MS0 predicts that a Pd-on-Cu substitution (PdCu) (13-fold site) in Ni₂Cu₇ (#189) (x_Pd = 4.76%) has a density of states N(E) averaged over approximately EF ± 0.4 eV of 0.639 states/eV per atom.